Simulation summary

The reaction CBr4(g) → CBr3* + Br* (dissociative adsorption; CBr3 goes to the P atom and Br to the In atom) at two top atoms that surface each other across a trough (bare In and bare P) on adsorbate-free InP(110) (1.47 nm² supercell) was studied in r²SCAN+rVV10, where its zero-point energy correction to the activation energy from the adsorbed state equals -0.04 eV, its ZPE correction to the apparent activation barrier, measured from the separated reactants equals -0.03 eV and its ZPE(adsorbed state before reaction) − ZPE(separated reactants) equals 0.01 eV.
Within r²SCAN+rVV10, the reaction O-SiH(NMe2)2* + O3 → O-Si(NMe2)2(OOOH)* (oxidant's insertion; following O-H* + SiH(NMe2)3 → O-SiH(NMe2)2* + HNMe2; the grafted Si is bonded to one O of the surface) on α-cristobalite SiO2(101) terminated by 4.9 non-geminal single silanol groups per nm² (1.63 nm² supercell) is found to have a zero-point energy correction to the activation energy from the adsorbed state of -0.12 eV, a ZPE correction to the apparent activation barrier, measured from the separated reactants of -0.07 eV, a ZPE(adsorbed state before reaction) − ZPE(separated reactants) of 0.05 eV and a zero-point energy correction to the reaction energy from the separated reactants to the product of 0.18 eV.
The reaction GeH3SiH3(g) → GeH3* + SiH3* (dissociative adsorption) at two bonded surface atoms (bare Si and bare Si) on H-terminated Si(110) (except at the reaction site) (cell area 1.25 nm²) was studied in r²SCAN+rVV10, where its zero-point energy correction to the activation barrier from the adsorbed state equals -0.07 eV, its ZPE(TS) − ZPE(separated reactants) equals -0.04 eV, its change in zero-point energy upon adsorption, before any reaction equals 0.02 eV and its zero-point correction to the reaction energy (from the separated reactants to the product) equals 0.06 eV.
Within r²SCAN+rVV10, the reaction I* + H* → HI(g) (recombinative desorption) at the two atoms of one dimer (Ge-I and Ge-H) on clean Si(001)-(2×1) apart from the reaction site (2.36 nm² supercell) is found to have a ZPE correction to Ea of -0.07 eV and a ZPE correction to the reaction energy, with separated products as the final state of -0.09 eV.